Computed values

Calculations on polar orthorhombic (Pca21) Hf0.5Zr0.5O2 with Nb on 6.25% of the cation sites and N on 3.12% of the anion sites (stress-free, one quasi-random Hf15Zr15Nb2O62N2 cell) with r2SCAN+rVV10 (remark: not checked against measurements) yield a mean optical permittivity of 5.10.

Calculations on the gas-phase reaction Al(CH3)2Br → Al(CH3)Br + CH3 with CCSD(T)//PBE0-D3(BJ) (remark: not checked against measurements) yield a reaction enthalpy at 298 K of 343.1 kJ/mol.

Calculations on vacancy-mediated ruthenium diffusion in cubic TaC (Fm-3m, #225) (substitutional on the Ta site, paired with V_Ta) with PBEsol on r2SCAN geometries (remark: not checked against measurements) yield a solute-vacancy binding energy (positive if they attract) of 0.23 eV.

With r2SCAN on HSE06 geometries, we obtain for an aluminum vacancy in α-Al2O3 (charge +1, spin 1, about C1 symmetry, nucleus: Al with 6 O at 1.84 to 1.96 Å, 1.91 Å from the atom with the most spin) (remark: the state is in doubt) a quadrupole coupling eQVzz/h of ²⁷Al of 6.58 MHz and a net spin on the atom (in its Voronoi cell) of -0.005 electrons.

Calculations on the aqueous cleavage of the Si-N bond of Si(OH)3-N(SiH3)2 (a cluster model of silicon nitride) by HF2⁻ (3 further explicit waters, etchant at 1 mol/L, an alternative to the lowest path found, associative path) with ωB97M-V/C-PCM//B3LYP-D4 (remark: this method missed its lab check; ωB97M-V's Si-N barriers are far below those from measured etch rates) yield a Gibbs energy barrier at 25 °C (largest rise from the reactants or any minimum reached first) of 72.1 kJ/mol.

Calculations on an In atom (bonded to 6 O; 3.78 Å from the defect) at interstitial H (charge -1; as a hydroxyl; nearest metals Ga at 2.4 Å, Ga at 2.5 Å, Zn at 2.8 Å, Ga at 2.9 Å and Ga at 3.1 Å) in non-crystalline InGaZnO4 with LAK on r2SCAN geometries (remark: such values missed their lab check, which had only other elements; a learned potential made the glass; metals trap two of the electrons, and in HSE06 such forms are almost never as stable as charge +1) yield a quadrupole coupling C_Q of ¹¹⁵In of 247 MHz.

Calculations on the reaction HCl(g) → Cl(surface) + 1/2 H2(g) on Al(111) + 14.5 Cl/nm² (adsorbed on the bare surface) (0.83 nm² surface cell) with r2SCAN+rVV10 (remark: this method missed its lab check; a rebuilt layer, which a real surface needn't reach) yield a mean reaction energy (from zero up to this coverage) of -1.36 eV.

With ωB97X-D3(BJ), we obtain for the transition state for Si(CH3)3(OCH3) + Si(NH2)(OSiH3)3 → Si(CH3)3(NH2) + Si(OCH3)(OSiH3)3 in the gas phase (singlet path; second reactant: a molecular model of an amino group on oxide; surface modeled: silicon oxynitride) a Si-O distance (breaking bond) of 1.92 Å, a Si-O Mayer bond order (breaking bond) of 0.57, a Si-N distance (breaking bond) of 1.82 Å, a Si-N Mayer bond order (breaking bond) of 0.88, a Si-N distance (forming bond) of 2.02 Å and a Si-N Mayer bond order (forming bond) of 0.64.

Calculations on imidazole adsorbed on Mo(110), with half a layer of O in threefold hollows (2×1) (intact molecule, surface coverage 0.89 nm^-2) with vdW-DF2 (remark: not checked against measurements; at best metastable, as a reacted form is lower in r2SCAN+rVV10) yield an adsorption energy (negative if bound) of -0.94 eV.

Calculations on a copper dopant on a tantalum site in B-Ta2O5 with r2SCAN with HSE06 band edges (remark: this method missed its lab check on levels) yield a zero phonon line (electron capture at charge -2) of 2.44 eV, a relaxation energy (electron capture at charge -2) of 0.86 eV, a mean phonon energy (electron capture at charge -2) of 79 meV, a lower bound on the Huang Rhys factor (electron capture at charge -2) of 10.8, a classical barrier to nonradiative capture (electron capture at charge -2) of 0.73 eV and an emission width at 300 K (electron capture at charge -2) of 0.64 eV.

With ωB97M-V//PBE0-D3(BJ), we obtain for the gas-phase reaction Si(NHMe)(NMe2)3 → SiH(NMe2)3 + HN=CH2 (remark: not checked against measurements) a reaction enthalpy at 298 K of 178.3 kJ/mol, a Gibbs energy of reaction at 298 K and 1 bar of 129 kJ/mol, a Gibbs energy of reaction at 500 K and 1 bar of 95 kJ/mol and a Gibbs energy of reaction at 700 K and 1 bar of 62 kJ/mol.

Calculations on a t-HfO2 (112) slab in vacuum (P42/nmc, 8 cation layers) (indexed with a = 3.6 Å, b = 3.6 Å, c = 5.2 Å, coverage of 4 H2O per 36 Å² on each surface) with r2SCAN+rVV10 (remark: not checked against measurements; it may have no barrier to the lower form; only metastable) yield a mean bond length in cation layer 1 (counted from the surface, mean of both faces) of 2.081 Å, a mean bond length in cation layer 2 (counted from the surface, mean of both faces) of 2.118 Å, a mean bond length in cation layer 3 (counted from the surface, mean of both faces) of 2.131 Å and a mean bond length in cation layer 4 (counted from the surface, mean of both faces) of 2.123 Å.

Calculations on the gas-phase reaction InH2F → InH2 + F with a collision-limit estimate on r2SCAN-D4//PBE0-D3(BJ) (remark: not checked against measurements) yield a log10 of an upper bound on the high-pressure rate constant in s⁻¹ (200 °C) of -37.8, a log10 of an upper bound on the high-pressure rate constant in s⁻¹ (300 °C) of -28.3 and a log10 of an upper bound on the high-pressure rate constant in s⁻¹ (400 °C) of -21.7.

With transition-state theory on HSE06-D3(BJ)//r2SCAN+rVV10, we obtain for the reaction O-H* + Mo(NtBu)2(NMe2)2 → O-Mo(NtBu)2(NMe2)* + HNMe2 (Mo(NtBu)2(NMe2)2 = bis(tert-butylimido)bis(dimethylamido)molybdenum) on amorphous MoO3 with 4.1 OH per nm² (a model of molybdenum's native oxide) (1.46 nm² cell, gas at 10 Pa) (remark: r2SCAN+rVV10 missed its lab check on sticking probabilities; an electron probably moves on adsorption; an upper limit; no saddle was found; one patch of a glass that a learned potential made; the adsorbed molecule is an ion) a log10 of the net rate per site in s⁻¹, ignoring competing reactions (150 °C) of 4.2, a log10 of the net rate per site in s⁻¹, ignoring competing reactions (250 °C) of 4.1, a log10 of the net rate per site in s⁻¹, ignoring competing reactions (350 °C) of 4.1 and a log10 of the net rate per site in s⁻¹, ignoring competing reactions (450 °C) of 4.0.

With r2SCAN, we obtain for an O atom (bonded to 2 In, 1 Ga and 1 Zn; 3.24 Å from the defect) at an O vacancy holding two H (charge +2; as one H on metal and a hydroxyl; the missing O was bonded to 2 In and 2 Zn; nearest metals In at 2.0 Å, Zn at 2.5 Å, In at 2.8 Å, Zn at 3.1 Å and Zn at 3.5 Å) in a-InGaZnO (In:Ga:Zn = 1:1:2) (remark: not checked against measurements; a learned potential made the glass; without the cell's charged background, about 0.2 eV higher per unit of positive charge; with the core hole its sign may differ) an initial-state O 1s binding-energy shift (relative to its element's mean in the defect-free film) of 0.35 eV and an initial-state O 1s binding-energy shift (relative to the same atom without the defect) of 0.17 eV.

Calculations on the gas-phase dissociative ionization e⁻ + HNEtMe → CH3NHCHCH3 + H⁺ + 2 e⁻ (parent molecule: ethylmethylamine) with PBE0-D3(BJ)//ωB97X-D3(BJ) yield a thermochemical threshold energy at 0 K of 17.29 eV.

With RPBE//r2SCAN+rVV10, we obtain for the reaction AsH2* + H* → AsH* + H2(g) (elimination from an adsorbed fragment; the group's H leaves with the other site's H) at two neighbouring rebonded atoms at a step's foot (Si-AsH2 and Si-H) on H-covered Si(001)-(2×1) with rebonded SB step edges, apart from the reacting sites (4.73 nm² surface cell) (remark: not checked against measurements; a spin crossing wasn't calculated; the path's product lies well above the lowest) a reverse barrier (from the adsorbed products) of 0.04 eV.

With HSE06, we obtain for O_i defect in amorphous In-Ga-Zn oxide, cation ratio In:Ga:Zn = 3:2:1 (at a site where it rests at charge 0 as a peroxide ion, with O bonded to In at 2.13 Å, and O bonded to In at 2.26 Å, In at 2.36 Å, In at 2.37 Å, Fermi level at the conduction band minimum, against ½O2) (remark: a learned potential made the glass; not checked against measurements, and a related check on crystals missed; a single hole may be bound too weakly; one site in one model) a formation energy (charge -1) of 0.74 eV.

With ωB97M-V//ωB97X-D3(BJ), we obtain for the gas-phase dissociation FeCp2⁺ → FeCp⁺ + Cp (remark: not checked against measurements) a dissociation energy at 0 K of 4.31 eV.

With HSEsol, we obtain for a calcium dopant on a gallium site in monoclinic Ga2O3 (minimum-energy configuration at every charge state) (remark: not checked against measurements) a transition level above valence band (+1/0) of 0.48 eV, a pressure coefficient of the transition level's height above the valence band (+1/0) of 1 meV/GPa and a pressure coefficient of the transition level's depth below the conduction band (+1/0) of 44 meV/GPa.

With r2SCAN+rVV10, we obtain for In single atom + V_Se(top) + V_Se(bottom), nearest pair, in free-standing 1T-PtSe2 monolayer (adatom at its binding site) a Bader charge of In of 0.53 e, a Hirshfeld moment of In of 0.05 μB, a net spin moment of 1 μB and a shortest In-Pt distance of 2.92 Å.

Calculations on SiClF3 adsorbed on Si-terminated ZrSi2(021) (axes c < a < b) with r2SCAN+rVV10//rev-vdW-DF2 (remark: the same calculation in rev-vdW-DF2 missed its lab check on binding energies) yield a harmonic free energy of adsorption at 10 Pa (200 °C) of 0.88 eV, a harmonic free energy of adsorption at 10 Pa (300 °C) of 1.10 eV and a harmonic free energy of adsorption at 10 Pa (400 °C) of 1.33 eV.

With r2SCAN, we obtain for an O atom (neighbours Zn at 2.04 Å (which has 5 O), In at 2.06 Å (4 O), In at 2.09 Å (6 O); 2.65 Å from the defect) at an O vacancy (charge +1; the missing O was bonded to 1 In, 1 Ga and 2 Zn; nearest metals Ga at 1.8 Å, In at 2.0 Å, Zn at 2.6 Å, Zn at 2.8 Å and Zn at 2.9 Å) in a-InGaZnO (In:Ga:Zn = 3:1:2) (remark: a learned potential made the glass; the structure isn't a minimum in HSE06; this form is never the stable one in HSE06) a net s spin on the atom (in its PAW sphere) of 0.008 electrons and a net p spin on the atom (in its PAW sphere) of 0.109 electrons.

With r2SCAN, we obtain for rock-salt Ga0.75Sc0.25N doped with 33.3 at.% Al (cation basis) (0 GPa, Ga20Al16Sc12N48 quasirandom supercell, single configuration) a lattice constant a of 4.245 Å.